Calculated properties

compound & symmetry & functional & shear modulus [GPa] & Young's modulus [GPa] & expt. \\
\hline
ZrIrGe & No. 62 & r2SCAN meta-GGA & 98 & 252 & - \\
K2Mo2O7 & P-1 & r2SCAN+rVV10 & 18 & 46 & - \\
Ir5In2Sn5 & I4mm & r2SCAN meta-GGA & 64 & 169 & - \\
BaTiF6 & No. 166 & r2SCAN+U+rVV10 & 29 & 76 & - \\
Fe23O25 & P-1 & r2SCAN+U & 68 & 179 & Fe0.92O (alloy, wüstite, Fm-3m): shear modulus 46.1 GPa (single crystal, 298 K, Hill average from single-crystal moduli) \\
RbK2TbV2O8 & No. 164 & r2SCAN+rVV10 & 31 & 77 & - \\
BaYZn2Ge2 & No. 164 & r2SCAN meta-GGA & 44 & 107 & - \\
MgTi2N3 & No. 164 & r2SCAN meta-GGA & 184 & 440 & - \\
Ba4P & No. 43 & r2SCAN meta-GGA & 7 & 17 & - \\
SrLa2Te4 & No. 122 & r2SCAN+rVV10 & 27 & 69 & - \\
MgMn2O4 & No. 141 & r2SCAN+U & 61 & 161 & - \\
SnSe2 & P21/c & r2SCAN+rVV10 & 7 & 17 & - \\
Ti2NbSnN & No. 63 & r2SCAN meta-GGA & 53 & 143 & - \\
Li2BaGeSe4 & No. 121 & r2SCAN meta-GGA & 19 & 49 & - \\
Y3PdO & No. 63 & r2SCAN meta-GGA & 34 & 90 & - \\
rocksalt PbPo & - & r2SCAN meta-GGA & 24 & 60 & - \\
NaGdTi2O6 & Pmn21 & r2SCAN+U & 91 & 232 & - \\
Y4TiN4 & No. 87 & r2SCAN meta-GGA & 92 & 226 & - \\
ordered SnTe0.5S0.5 & No. 11 & r2SCAN+rVV10 & 17 & 43 & - \\
Hf4N3 & No. 166 & r2SCAN meta-GGA & 151 & 373 & - \\
YGa3 & Pm-3m & r2SCAN meta-GGA & 40 & 102 & - \\
Mg2ZnBN3 & P63/mmc & r2SCAN meta-GGA & 45 & 119 & - \\
Sc2In2S & No. 166 & r2SCAN meta-GGA & 27 & 71 & - \\
ordered InSb0.125As0.875 & No. 216 & r2SCAN meta-GGA & 27 & 71 & - \\